{"formula": "SnSi2", "sg": "Fm-3m", "xc": "DFT-PBEsol", "density of electronic states g(E) within roughly 0.2 eV on either side of the Fermi level [states/eV per atom]": 0.594, "mean carrier speed at the Fermi energy [10⁵ m/s]": 10.90, "relative energy E_rel (reference: C2/m structure) [meV per atom]": 436.1}
{"formula": "Al3Rh5", "sg": "Cmmm", "case": "+0.5% (001) biaxial strain", "xc": "DFT-r2SCAN", "density of electronic states g(E) within roughly 0.2 eV on either side of the Fermi level [states/eV per atom]": 0.535, "strain energy [meV per atom]": 0.693, "average of the two in-plane principal stresses (tension taken as positive) [GPa]": 1.753}
{"formula": "WCs2Br4I2", "sg": "I4/mmm", "xc": "r2SCAN-L", "remark": "doubtful: a missing or small moment may come from starting with too little spin, or none", "density of electronic states g(E) within roughly 0.2 eV on either side of the Fermi level [states/eV per atom]": 1.383}
{"formula": "CoIr2Ta", "sg": "Amm2", "case": "same cell size and shape as MoIr2Co", "xc": "vdW-DF2", "density of electronic states g(E) within roughly 0.2 eV on either side of the Fermi level [states/eV per atom]": 0.576}
{"formula": "PdO2F", "sg": "C222_1", "xc": "DFT-r2SCAN", "density of electronic states g(E) within roughly 0.2 eV on either side of the Fermi level [states/eV per atom]": 0.456, "Hill-averaged shear modulus GH [GPa]": 27.34, "Young's modulus (Voigt–Reuss–Hill average) [GPa]": 73.95, "Voigt-Reuss-Hill Poisson ratio ν_VRH": 0.352, "longitudinal wave speed cL in a polycrystal [km/s]": 4.592, "speed of sound (shear waves, polycrystal) [km/s]": 2.193}
{"formula": "Zr2N2Te", "sg": "P-3m1", "case": "under uniaxial strain of -0.75% in the [11-20] direction", "xc": "r2SCAN-L", "density of electronic states g(E) within roughly 0.2 eV on either side of the Fermi level [states/eV per atom]": 0.116}
{"formula": "Cd5Se4Te", "sg": "I4/mmm", "xc": "TASK", "density of electronic states g(E) within roughly 0.2 eV on either side of the Fermi level [states/eV per atom]": 0.058}
{"formula": "SnAuNi2", "sg": "Ama2", "case": "external pressure of 4 GPa", "xc": "DFT-HSE06", "density of electronic states g(E) within roughly 0.2 eV on either side of the Fermi level [states/eV per atom]": 0.408}